Simulation summary

Q: What does ωB97X-D3(BJ) give for gaseous SbMe2(NHtBu)⁻ (doublet, anion of: (tert-butylamido)dimethylantimony) (remark: the ion is at best metastable)?
A: The minimum Sb–C distance between central atom and ligand is 2.168 angstrom, the largest Sb–C separation between centre and ligand is 2.283 angstrom, the interatomic distance d(Sb-N) is 2.323 angstrom, the C-Sb-C bond angle is 86 °, the smallest ∠(C–Sb–N) is 85 ° and the largest C–Sb–N bond angle is 145 °.